First-principles data

Compound	Symmetry	System	Functional	Remark	Result
NbRh5	Cmmm	(100) surface, 5.7 Å film	DFT-PBEsol	-	E_surf 2.99 J m-2
InGaP2(0 1 0) surface	Cm	10.0 Å thick film	r2SCAN+SOC	doubtful: it includes the strain energy of another functional's geometry	E_surf 0.77 J m-2
ZnWO4	P21/c	(010) surface, 7.0 Å film	HISS	doubtful: the cells may differ in a second way, such as a distortion that only some of them made, so their differences needn't come from the stated change	calculated bandgap energy 4.28 eV
PtCoGe	-	film with its surfaces parallel to the (010) planes, with a thickness of about 9 Å, orientation given in the ordered crystal's own axes	DFT-PBEsol	-	unit cell dimension a 3.773 Å; lattice constant b 5.806 Å; avg. NN distance rNN 2.392 Å; thickness between the outermost atoms 7.514 Å
HgGa2S2Se2	C2	-	HSEsol	-	calculated largest eigenvalue gap in the neighborhood of the Fermi level 2.154 eV; calculated E_LUMO − E_HOMO 2.154 eV
VS	P-6m2	Ti_V, substituted fraction x = 1/18	DFT-HSE06	-	substitutional energy -1.08 eV
TiIrAl2(1 0 0) surface	I-4m2	11.7 Å thick film	vdW-DF-cx	doubtful: it includes the strain energy of another functional's geometry	E_surf 2.24 J m-2
Sn7SiGe8	P1	Sb substituting for Ge (site 2 of 8), 1 in 16	N12	-	calculated E_LUMO − E_HOMO 0.000 eV
ZnGa2GeO6	P-3m1	-	DFT-r2SCAN	-	calculated E_LUMO − E_HOMO 0.116 eV
TiNb3Co8	P3m1	Ta_Nb (next to 12 Co and 4 Nb), substituted fraction x = 1/9	r2SCAN+rVV10	doubtful: it includes the strain energy of another functional's geometry	substitutional energy -0.09 eV
At2Br	C2	freestanding sheet, N = 4 layers	rev-vdW-DF2	-	calculated bandgap energy 0.83 eV
Fe2CoB2	P4/mbm	-	DFT-r2SCAN	-	net magnetic moment μ 1.25 Bohr magnetons per atom